Simulation summary

In2Al3As2Sb3 (R3m) / PBEsol / formation energy: -0.1 eV/atom
CaCd₂GeSi (I4mm, #107) / LDA / formation energy: -0.3 eV/atom
RbCdInI₆ (P312, #149) / SevenNet-l3i5 (machine-learned potential) / formation energy: -0.9 eV/atom
LiCd₂InTe₃Se (Cm, #8) / PET-MAD-S 1.6+D3(BJ) (machine-learned potential) / formation energy: -0.7 eV/atom
ZrWSe₂Te₂ (P3m1, #156) / LDA / formation energy: -0.6 eV/atom
Ge₂MgS₂Te (P3m1, #156) / PET-OMAD-S (machine-learned potential) / formation energy: -0.5 eV/atom
ZnSnSe (P3m1, #156) / PBEsol / formation energy: -0.2 eV/atom
MnHfBr₆ (R3̄, #148) / LDA (remark: doubtful: it includes the strain energy of another functional's geometry) / formation energy: -1.3 eV/atom